DFT results

compound	functional	remark	density [g/cc]	modulus of elasticity [GPa]	mean number of nearest neighbours	mean bond length [Å]	E_form [eV per atom]
S50Si36Ge14 glass	r²SCAN+rVV10	a learned potential made the glass	2.388	28.5	2.95	2.244	-0.357